With rev-vdW-DF2, we obtain for the band of the bend of CH bonded to two C and Ru (mixed with the C-C stretch of CH bonded to two C and Ru; the highest in wavenumber of 7 such; 2 modes per cell) at the reacting site after the step RuCp2 → Ru(C5H5)* + C5H5* on Ru(0001) + 1/4 ML O (hcp hollows, 2×2) (cell area 1.0 nm²) (remark: not checked against measurements; another conformer than in r2SCAN+rVV10; the product may have lower forms) an IR intensity per cell with the field normal to the surface of 0.3 km/mol. Calculations on the band of the Si-O stretch of OH bonded to Ru and Si (one mode per cell) at the reacting site after the step O-H* + Ru(EtCp)(dmpd) → O-Ru(EtCp)* + Hdmpd (dmpd = 2,4-dimethylpentadienyl) on Q³ α-cristobalite SiO<sub>2</sub>(101) surface (4.9 SiOH nm⁻²) (cell area 1.6 nm²) with PBEsol (remark: not checked against measurements; the product may have lower forms; rough, from few k-points) yield an integrated IR absorption intensity per cell, summed over both in-plane polarisations of 98 km/mol. Calculations on the band of the Mo-Cl stretch of Cl bonded to Mo (mixed with the torsion of OH bonded to Si; skeletal bend at Mo bonded to Cl and three O; one mode per cell) at the reacting site after the step O-H* + MoO2Cl2 → O-MoO2Cl* + HCl on fully OH-passivated Si(111) (one group on each first-layer atom) (cell area 1.2 nm²) with r²SCAN+rVV10 (remark: not checked against measurements; an idealized termination; the product may have lower forms) yield an IR intensity per cell with the field normal to the surface of 19 km/mol. With PBEsol, we obtain for the band of the twist of NH2 bonded to Hf and Si (mixed with the rock of NH2 bonded to Si; the higher in wavenumber of 2 such; one mode per cell) at the reacting site after the step N-H* + N-Hf(NH2)3* → (N)2Hf(NH2)2* + NH3 (earlier: HfCl4 binds at N-H and loses Cl as HCl, then NH3 replaces the grafted group's Cl with NH2, releasing HCl (three times)) on NH<sub>2</sub>/NH-terminated β-Si<sub>3</sub>N<sub>4</sub>(0001) (6.0 NH<sub>2</sub> nm⁻², 6.0 NH nm⁻²) (cell area 1.5 nm²) (remark: not checked against measurements; the product may have lower forms) an IR intensity per cell with the field normal to the surface of 6.7 km/mol. With PBEsol, we obtain for the band of the symmetric C-H stretch of CH3 bonded to N (2 modes per cell) at the reacting site before the step O-H* + O-SiMe2(NMe2)* → (O)2SiMe2* + HNMe2 (earlier: SiMe2(NMe2)2 binds at O-H and loses NMe2 as HNMe2) on a-InGaZnO<sub>4</sub> (6.9 OH/nm²) (cell area 1.2 nm²) (remark: not checked against measurements; one small patch, and a learned potential made the glass) an IR intensity per cell with the field normal to the surface of 23 km/mol. With r²SCAN+rVV10, we obtain for the band of the bend of OH bonded to two Hf (the highest in wavenumber of 5 such; 3 modes per cell) at the reacting site before the step O-H* + HfCl4 → O-HfCl3* + HCl on (001) facet of monoclinic HfO<sub>2</sub> hydroxylated to 7.6 bridging OH sites per nm² (cell area 1.1 nm²) (remark: not checked against measurements) an IR intensity per cell with the field normal to the surface of 3.0 km/mol.